Task: estimate the PBEsol + SOC result for YAuSn (P63mc).
Answer: maximum phonon energy 23 meV

Q: What does DFT-r2SCAN give for IrB (Cmcm)?
A: The maximum phonon energy is 88 meV.